Simulation summary

When IrCo2CuGa4 (space group R-3m, #166) is calculated with HSE06 (remark: doubtful: a missing or small moment may come from starting with too little spin, or none), the volume per atom is 12.6 A^3/atom.
We ran r2SCAN+D3(BJ) on Zr4In2AlGa (space group Cmmm) (+1% biaxial strain in the (001) plane) and found that its volume per atom is 20.5 A^3/atom.
When Mn2Pt5Co (space group P3m1, #156) (+1.5% biaxial strain in the (0001) plane) is calculated with MACE-MPA-0 (machine-learned potential), the volume per atom is 15.0 A^3/atom.
We ran HSE06 on Pt3Ni5Ge3Si5 (space group Cm, #8) (at 9 GPa) and found that its volume per atom is 12.9 A^3/atom.
When MgVS2 (space group C2/m, #12) is calculated with LDA, the volume per atom is 15.8 A^3/atom.
When In2Ga5As5Sb2 (space group R3m, #160) (at 1 GPa) is calculated with optPBE-vdW, the volume per atom is 27.1 A^3/atom.
We ran PET-OMat-S (machine-learned potential) on HfRu2Cu (space group P4/mmm, #123) (at 8 GPa) and found that its volume per atom is 14.3 A^3/atom.
We ran MACE-MPA-0 (machine-learned potential) on Y4PtAl3 (space group Pmm2, #25) and found that its volume per atom is 24.2 A^3/atom.